Calculated properties

Compound, Space group, Case, Functional, Remark, Result, lab value
Ba4CaO5, I4/m, -, r²SCAN, -, volumetric mass density 5.625 g cm⁻³; average nearest-neighbor distance 2.567 angstrom; lattice parameter a 8.535 angstrom; c-axis length 5.425 angstrom; average distance d_avg from Ba to the 6 nearest atoms 2.750 angstrom, -
TaWN2, P-6, -, GGA-PBEsol, -, formation energy -0.81 eV/atom, -
V5Ag, "P2/m, #10", -, r2SCAN+SOC, -, N(E) within ~0.4 eV of EF 0.970 states/eV per atom, -
HfPdGeSi, "Pmn21, #31", -, PBEsol+DMFT, -, maximum dynamically screened moment of a d shell in the paramagnetic state 0.015 μ_B; largest instantaneous d-shell moment m_inst 0.801 μ_B; QP mass enhancement 1.007, -
Zr2Si2TeSe, "P4mm, #99", biaxially strained by -1% in the (110) plane, DFT-LDA, -, N(E) within ~0.2 eV of EF 0.142 states/eV per atom, -
MgCdPbZnSe4, "I-4, #82", -, PBEsol+U, -, mean atomic volume 28.0 Å3/atom, -
Zr2SSeTe2, "P3m1, #156", under uniaxial strain of +1% in the [11-20] direction, rVV10, without LO-TO splitting, highest phonon wavenumber at q = 0 (without LO–TO splitting) 271 1/cm, -
In2Ga5P3Bi4, R3m, -, r2SCAN+D4+SOC, doubtful: it includes the strain energy of another functional's geometry, formation energy -0.10 eV/atom, -
ordered WSe1.5Te0.5, "P-6m2, #187", -, TPSSh, -, theoretical smallest valence-to-conduction band gap at the same k-point 1.133 eV, -
InGaAl2N4, P-42m, at 2.5 GPa, GGA-PBEsol, -, mean atomic volume 11.7 Å3/atom, -
TaTiCN, "Pmm2, #25", -, HSE12, -, N(E) within ~0.2 eV of EF 0.392 states/eV per atom; avg. Fermi velocity vF 3.870 10⁵ m/s, -
RbNaI2O6, "Pm, #6", -, r2SCAN+rVV10, -, formation energy -1.06 eV/atom, -
RbNa2SbO4, I-42m, -, r2SCAN+D3(BJ), -, mean atomic volume 16.6 Å3/atom, -
In3GaTe2Se2, "Cm, #8", -, rVV10, -, Voigt–Reuss–Hill shear modulus 11.99 GPa; Hill Young's modulus EH 30.86 GPa; Poisson's ratio (Hill) 0.286, -
GaCl, C2/m, -, M08-SO, -, theoretical VBM–CBM gap 2.52 eV, -
ordered Hf0.5Zr0.5Si, "Amm2, #38", -, GGA-PBEsol, -, formation energy -0.96 eV/atom, -
Cd5STe2Se2, "P1, #1", -, PET-OMAD-S (machine-learned potential), -, Voigt–Reuss–Hill shear modulus 14.31 GPa; Hill Young's modulus EH 39.02 GPa; highest Γ-point phonon frequency of the simulation cell 258.9 1/cm; mixing energy relative to Cd5STe4 and Cd5SSe4 in the I-4 structure 6.050 meV atom⁻¹; Poisson's ratio (Hill) 0.363; polycrystalline longitudinal sound velocity 3.438 km/s, -
Si7C, "I-42m, #121", pressurized to 7.5 GPa, vdW-DF2, -, mean atomic volume 16.9 Å3/atom, -
Cs4HgP2, "R-3m, #166", -, GAM, without LO-TO splitting, highest phonon wavenumber at q = 0 (without LO–TO splitting) 298 1/cm, -
Cu4SSeTe2, P3m1, +3% biaxial strain in the (10-10) plane, HSE, -, theoretical VBM–CBM gap 0.00 eV, -
BaSrAl4O8, P-31m, -, GGA-PBEsol, -, C13 55.95 GPa; C33 151.2 GPa; C44 46.97 GPa; Poisson's ratio (Hill) 0.290; polycrystalline longitudinal sound velocity 6.463 km/s; polycrystalline transverse sound velocity 3.513 km/s, -
defect stannite zinc indium selenide, "I-42m, #121", -, r²SCAN, -, lattice parameter a 5.809 angstrom; c-axis length 11.44 angstrom; volumetric mass density 5.256 g cm⁻³; average nearest-neighbor distance 2.509 angstrom, "a = 5.71, c = 11.449 Å (defect zincblende, MgIn2Te4 type); ZnIn2Se4 (defect chalcopyrite, I-4): density 5.44 g/cm³"
Cu3Au-type Ni3In, -, under uniaxial strain of +1.2% in the [001] direction, GGA-PBEsol, -, N(E) within ~0.2 eV of EF 1.038 states/eV per atom; avg. Fermi velocity vF 2.299 10⁵ m/s; near-EF spin polarization -46.44 %; maximum local spin moment 0.252 μ_B; strain energy Es 0.653 meV atom⁻¹; longitudinal stress in uniaxial tension (+) or compression (−) 1.359 GPa, -
HfZrNb2Ge2, "I4mm, #107", -, r2SCAN+SOC, -, mean atomic volume 18.4 Å3/atom, -